Computed values

DFT-r2SCAN run on NbBe2N3 (Cc, no. 9) finished: density = 4.40 g/cm³, cohesive energy = 5.87 eV/atom
DFT-r2SCAN run on PdCoLiF6 (R3, no. 146) finished: density = 4.38 g/cm³, energy above competing phases = 41 meV/atom, cohesive energy = 3.88 eV/atom
r²SCAN+U+rVV10 run on FeNa2Cl4 (Pbam, no. 55) finished: density = 2.69 g/cm³, energy above competing phases = 3 meV/atom
r²SCAN+D4 run on NbO2I (Pnma, no. 62) finished: density = 5.34 g/cm³, energy above competing phases = -18 meV/atom
DFT-r2SCAN run on RuBaCsO4 (P4/nmm, no. 129) finished: density = 6.25 g/cm³, energy above competing phases = 41 meV/atom, cohesive energy = 4.77 eV/atom
DFT-PBE run on Rb2AuAs (Cmcm) finished: density = 5.32 g/cm³, energy above competing phases = -44 meV/atom, cohesive energy = 2.38 eV/atom
DFT-r2SCAN run on YCuTe2 (P3m1) finished: density = 5.99 g/cm³, energy above competing phases = 29 meV/atom
DFT-PBE run on BiRhCe (Pnma, no. 62) finished: density = 9.96 g/cm³, energy above competing phases = -84 meV/atom, cohesive energy = 4.95 eV/atom
r²SCAN+rVV10 run on tetragonal KN3 finished: density = 2.13 g/cm³, energy above competing phases = -43 meV/atom, cohesive energy = 4.07 eV/atom; vs experimental value: density 2.038 g/cm³
vdW-DF3-opt2 run on SrI2 (Pbcn) finished: density = 4.14 g/cm³, energy above competing phases = 35 meV/atom; vs experimental value: SrI2 (Pbca): density 4549 kg/m³ (298 K)
r²SCAN+U run on Mo2ClF5 (I-4m2) finished: density = 2.97 g/cm³
r²SCAN+D4 run on SiH3F (Cmc2_1, no. 36) finished: density = 1.25 g/cm³, energy above competing phases = 40 meV/atom
DFT-r2SCAN run on Ta2PdO6 (P4_2/mnm, no. 136) finished: density = 8.62 g/cm³, cohesive energy = 6.57 eV/atom
DFT-r2SCAN run on Fe2TlS3 (P2_1/m, no. 11) finished: density = 4.94 g/cm³, energy above competing phases = -21 meV/atom; vs experimental value: Fe2TlS3 (picotpaulite): density 5.23 g/cm³
r²SCAN+rVV10 run on CaSrO2 (Pmmn, no. 59) finished: density = 4.33 g/cm³, energy above competing phases = 28 meV/atom, cohesive energy = 5.60 eV/atom
DFT-r2SCAN run on Mn2Ca5Na4Te9 (C2/m, no. 12) finished: density = 4.21 g/cm³, cohesive energy = 3.48 eV/atom
r²SCAN+U+rVV10 run on Fe3O2Br5 (Cm, no. 8) finished: density = 3.59 g/cm³, energy above competing phases = 169 meV/atom
DFT-r2SCAN run on CdAs2 (I4_122, no. 98) finished: density = 5.71 g/cm³, energy above competing phases = -31 meV/atom, cohesive energy = 2.42 eV/atom; vs experimental value: density 5.8 g/cm³ (tetragonal)
DFT-r2SCAN run on BeCoB (P3_212, no. 153) finished: density = 5.84 g/cm³, cohesive energy = 5.03 eV/atom, states at Fermi level = 0.03 per eV per atom
r²SCAN+U run on In2Ni7Si8O26 (P-1, no. 2) finished: density = 4.83 g/cm³, energy above competing phases = 59 meV/atom
DFT-PBE run on K2CoPdF6 (P21/m) finished: density = 3.96 g/cm³, energy above competing phases = 58 meV/atom, cohesive energy = 3.77 eV/atom
r²SCAN+U run on Al3BO6 (Pmn2_1, no. 31) finished: density = 3.73 g/cm³
r²SCAN+rVV10 run on Mn2Li9P4Cl (I4/m, no. 87) finished: density = 2.21 g/cm³, cohesive energy = 3.21 eV/atom
r²SCAN+U run on MnNiF4 (P2_12_12, no. 18) finished: density = 4.40 g/cm³, energy above competing phases = 13 meV/atom